Simulation summary

GGA-PBEsol gives rhombohedral Sc3InAlN5 [R3m] (remark: doubtful) a total (electronic + ionic) dielectric constant of 42.
Experiment gives LiF (Fm-3m) a static permittivity of 9.01. r2SCAN meta-GGA gives B1 LiF a total (electronic + ionic) dielectric constant of 8.
GGA-PBE predicts that scheelite-type LuVO4 [I41/a] has a total (electronic + ionic) dielectric constant of 17.
r2SCAN meta-GGA predicts that tetragonal Cd3F2Cl4 [I4/mmm] has a total (electronic + ionic) dielectric constant of 10.